Task: estimate the PBEsol result for ordered Ba<sub>0.5</sub>Ca<sub>0.5</sub>Eu<sub>2</sub> in No. 123.
Answer: bulk modulus K 15 GPa

Task: estimate the PET-OMat-S+D3(BJ) (machine-learned potential) result for ordered Al<sub>0.5</sub>In<sub>1.5</sub>S<sub>3</sub> in No. 8.
Answer: bulk modulus K 22 GPa

Task: estimate the MACE-MPA-0 (machine-learned potential) result for CdNi<sub>6</sub>Ta in No. 123.
Answer: bulk modulus K 178 GPa

Task: estimate the PET-OMAD-S (machine-learned potential) result for Zn<sub>2</sub>HgBeMg<sub>2</sub>TeS<sub>5</sub> in No. 1.
Answer: bulk modulus K 62 GPa

Q: What does PET-OMat-S (machine-learned potential) give for Ti3Mo5 in Amm2?
A: The bulk modulus K is 181 GPa.

Q: What does MACE-MPA-0 (machine-learned potential) give for ordered YSc<sub>0.5</sub>In<sub>0.5</sub>N<sub>2</sub> in No. 47?
A: The bulk modulus K is 159 GPa.

Q: What does PBEsol give for Mo<sub>3</sub>ZrB<sub>4</sub> in No. 25?
A: The bulk modulus K is 277 GPa.

Q: What does PBEsol give for In<sub>7</sub>P<sub>4</sub>Sb<sub>3</sub> in No. 160?
A: The bulk modulus K is 53 GPa.

Task: estimate the LDA result for ZnCa<sub>2</sub>Te<sub>3</sub> in No. 164.
Answer: bulk modulus K 52 GPa

Task: estimate the PBEsol result for PbSiS₂Se₂ in C2.
Answer: bulk modulus K 15 GPa

Q: What does PET-OMat-S (machine-learned potential) give for GaCuYCa in No. 216?
A: The bulk modulus K is 54 GPa.

Task: estimate the PET-MAD-S 1.6+D3(BJ) (machine-learned potential) result for ordered In<sub>0.75</sub>Ga<sub>0.25</sub>Sb in No. 6.
Answer: bulk modulus K 45 GPa

Q: What does MACE-MPA-0 (machine-learned potential) give for ScKTe<sub>2</sub> in No. 194?
A: The bulk modulus K is 29 GPa.

Q: What does PBEsol give for IrMnTe in No. 216?
A: The bulk modulus K is 145 GPa.

Q: What does LDA give for InAsO<sub>4</sub> (indium(III) arsenate) in No. 65?
A: The bulk modulus K is 193 GPa.

Task: estimate the HSE06 result for TiNbSi in No. 139.
Answer: bulk modulus K 180 GPa